monoclinic Al₃Cu₂HfNiSc₂ in Cm, no. 8, neutral Al vacancy (V_Al) (site 2 of 2), 27-atom cell, from the pure elements by r2SCAN → E_f 2.8 eV
monoclinic Bi₅S₉Sb in Cm, no. 8 by PBE0 → calculated bandgap energy 1.8 eV
tetragonal Al₃Cu₃Se₈Si in P4̄, no. 81 by AM05 (remark: doubtful: it includes the strain energy of another functional's geometry) → E_f -0.5 eV per atom
rhombohedral PtTe in R3̄m, no. 166, I substitutional on Te (I_Te), 1 in 26 by rVV10 → substitutional energy 0.0 eV
A15 triniobium aluminide, Lu substitutional on Nb (Lu_Nb), 16.7% Lu by PBEsol → electronic density of states near the Fermi level (within about 0.4 eV) 1.164 states/eV per atom
monoclinic Al₂Ga₃N₂P₃ in Cm, no. 8 by r2SCAN → lattice parameter along the a axis 11.95 angstrom, cell parameter along the b axis 3.561 angstrom, c-axis lattice parameter 8.742 angstrom
Hf2Ge in I4/mcm, Cd substituting for Ge, 1 in 8 by r²SCAN+rVV10 → electronic density of states near the Fermi level (within about 0.4 eV) 0.510 states/eV per atom
tetragonal BaGa₂Pt₂ in I4/mmm, no. 139, neutral Ga vacancy (V_Ga), 25-atom cell by OFR2 → electronic density of states near the Fermi level (within about 0.4 eV) 0.503 states/eV per atom
Hf4ZrC2N3 in I4mm by r2SCAN → electronic density of states near the Fermi level (within about 0.4 eV) 0.241 states/eV per atom
cubic CoH₆KRb₂ in Fm3̄m, no. 225 by HSE06 → lattice parameter along the a axis 8.398 angstrom, ρ 3.084 g/cm3, ⟨d_NN⟩ 1.966 angstrom, minimum interatomic distance 1.571 angstrom
yavapaiite-type BaO₈P₂Zr by HSE06 → calculated largest spacing between adjacent energy levels near the Fermi level 6.160 eV, calculated E_LUMO − E_HOMO 6.160 eV
hexagonal Au₃Pt in P6̄m2, no. 187 by PBEsol → electronic density of states near the Fermi level (within about 0.2 eV) 0.356 states/eV per atom, Fermi velocity averaged over the Fermi surface 9.343 10⁵ m/s
MgLaNi4 in F-43m, neutral Mg-on-Ni antisite, 24-atom cell by PBEsol → electronic density of states near the Fermi level (within about 0.4 eV) 0.754 states/eV per atom
orthorhombic ordered Cd₀.₂₅Hg₀.₂₅Zn₀.₅Te in Amm2, no. 38, neutral Te self-interstitial (Teᵢ), 32-atom cell, from the pure elements by r2SCAN → E_f 2.1 eV
(100) tetragonal Ag₂BInS₄ surface in I4̄, no. 82, 5.5 Å film by r2SCAN → electron affinity (EA) 4.3 eV
A15 Mo3Si in Pm-3n by AM05 → calculated bandgap energy 0.0 eV [expt.: band gap 0 eV (a metal, no gap)]
tetragonal Ir₂MnV in P4/mmm, no. 123, neutral Ir vacancy (Vac_Ir), 32-atom cell, from the pure elements by BEEF-vdW (remark: doubtful: it includes the strain energy of another functional's geometry) → E_f 3.0 eV
Bi2Se3 in P21/m, neutral Se-on-Bi antisite (site 2 of 2), 40-atom cell, Se-rich by HSE06 (remark: doubtful: it includes the strain energy of another functional's geometry) → E_f 1.3 eV
Hf3TiIn in Cmcm by r2SCAN → lattice parameter along the a axis 4.153 angstrom, cell parameter along the b axis 22.96 angstrom, c-axis lattice parameter 4.402 angstrom
hexagonal ordered PdIn₀.₅Ga₀.₅ in P6₃/mmc, no. 194, Sn substitutional on In (Sn_In), 1 in 8 by r²SCAN+D3(BJ)-ATM → substitutional energy 0.0 eV
(110) B1 plutonium monotelluride surface, 4.3 Å film by PBEsol → magnetization M 3.0 μB/atom
tetragonal Mg₂Si (magnesium silicide) in P4/nmm, no. 129, neutral interstitial O atom (Oᵢ), 24-atom cell by HSE06 → electronic density of states near the Fermi level (within about 0.4 eV) 0.155 states/eV per atom
tetragonal AsO₈VY₂ in I4̄, no. 82 by r²SCANh → enthalpy of mixing ΔH_mix from the I41/a end members YVO₄ and YAsO₄ -1.478 meV/atom
(110) tetragonal ordered Ga₀.₂Al₀.₈N surface in I4/m, no. 87, 13.7 Å film by HSE06 → valence band maximum below the vacuum level 5.8 eV
monoclinic CaCu₉Sc₂ in C2/m, no. 12 by LDA (remark: doubtful: the k-mesh, or the interpolation on it, may be too coarse) → electronic density of states near the Fermi level (within about 0.4 eV) 0.651 states/eV per atom
orthorhombic ordered PbS₀.₇₅Se₀.₂₅ in Cmmm, no. 65, As substitutional on S (As_S) (site 3 of 3), 1 in 12 by LDA (remark: doubtful: it includes the strain energy of another functional's geometry) → substitutional energy 1.6 eV
monoclinic Al₆As₃PSb₂ in Pm, no. 6 by LAK → calculated largest spacing between adjacent energy levels near the Fermi level 1.435 eV, calculated E_LUMO − E_HOMO 1.435 eV
monoclinic BrCClN₂Pb₂ in Cm, no. 8 by r2SCAN → electron effective mass m* 0.69 m_e
AlCNb₂ MAX phase, Lu substitutional on Nb (Lu_Nb), 1 in 16 by r²SCAN+D3(BJ)+SOC (remark: doubtful: it includes the strain energy of another functional's geometry) → substitutional energy 0.3 eV
(100) monoclinic CaClInO₂ surface in C2/m, no. 12, 5.4 Å film by HSE06 → valence band maximum below the vacuum level 7.5 eV
(101) tetragonal Fe₈N surface in I4/mmm, no. 139, 8.3 Å film by PBEsol → electronic density of states near the Fermi level (within about 0.2 eV) 0.915 states/eV per atom, spin polarization near E_F -23.86 %, largest atomic spin magnetic moment 2.865 μ_B
rhombohedral Ga₂InLa₄ in R3̄m, no. 166 by PBEsol → E_f -0.4 eV per atom